First-principles data

According to r2SCAN, the Ir_Cu-C_i pair in Cu (space group No. 225) (108-site supercell, 4.08 Å apart, sharing 1 host neighbour, C beside 6 Cu) has a shortest C-Cu interatomic distance of 1.89 angstrom.